rhombohedral LaAlO$_3$, Cl$_{O}$ center
functional: DFT-HSE06
distance from the Cl atom to its nearest neighbour, Al (charge +1): 2.22 Å
displacement of the Cl atom from the lattice site (charge +1): 0.12 Å

MgAl$_2$O$_4$ spinel, Cl$_{i}$ center
functional: DFT-HSE06
remark: the guest may have taken a host atom's site
distance from the Cl atom to its nearest neighbour, Al (charge -1): 2.30 Å

In$_3$AlAs$_4$ (indium aluminum arsenide) in P$\bar{4}$3m, Cl$_{i}$ center, ordered alloy
functional: DFT-HSE06
distance from the Cl atom to its nearest neighbour, Al (charge +1): 2.25 Å

α-Al$_2$O$_3$ in R$\bar{3}$c, Cl$_{O}$ center
functional: DFT-r2SCAN
remark: this charge state isn't settled
distance from the Cl atom to its nearest neighbour, Al (charge 0): 2.13 Å
displacement of the Cl atom from the lattice site (charge 0): 0.16 Å

InAl7N8 in Cm, Cl on N's site, an ordered alloy, on the 2a site with 4 Al neighbours at a mean 1.94 Å
functional: DFT-r2SCAN
remark: this charge state isn't settled
distance from the Cl atom to its nearest neighbour, Al (charge +1): 2.34 Å
displacement of the Cl atom from the lattice site (charge +1): 0.08 Å

zinc-blende AlAs in F-43m, interstitial Cl
functional: DFT-HSE06
distance from the Cl atom to its nearest neighbour, Al (charge +1): 2.17 Å

GaAl7N8 in Cm, Cl on N's site, an ordered alloy, on the 4b site with 3 Al + 1 Ga neighbours at a mean 1.90 Å
functional: DD-RSH-CAM
distance from the Cl atom to its nearest neighbour, Al (charge +2): 2.27 Å
displacement of the Cl atom from the lattice site (charge +2): 0.07 Å
distance from the Cl atom to its nearest neighbour, Al (charge +1): 2.26 Å
displacement of the Cl atom from the lattice site (charge +1): 0.10 Å
distance from the Cl atom to its nearest neighbour, Al (charge 0): 2.25 Å
displacement of the Cl atom from the lattice site (charge 0): 0.13 Å

ScAl$_7$N$_8$ (scandium aluminum nitride) in Cm, Cl$_{N}$ center, ordered alloy, Wyckoff position 2a, coordinated by 4 Al at an average distance of 1.94 Å
functional: DFT-r2SCAN
distance from the Cl atom to its nearest neighbour, Al (charge -1): 2.17 Å
displacement of the Cl atom from the lattice site (charge -1): 0.80 Å